Computed values

Crystal  Case  Functional  Remark  Fermi level position above the GaN VBM where the stable charge state changes between +2 and 0 [eV]
Ge on Ga's site with added H near the interface of Al2O3 on GaN(0001)  Ga-face GaN(0001)/Al2O3, interface no. 1, 3.5 Å on the GaN side  r²SCAN  one site in one model; the passivant doesn't stay bonded at the defect; its depth differs with its charge; the same calculation in HSE06 missed its lab check  2.33